Calculated properties

| Compound | Symmetry | Case | Functional | Net spin moment (charge +1) [μB] | Net spin moment (charge 0) [μB] | Net spin moment (charge -1) [μB] |
|---|---|---|---|---|---|---|
| monoclinic HfO2 | P21/c, No. 14 | Nb-Zr pair (Nb(Hf)–Zr(Hf)) | HSE | 0 | 1 | 2 |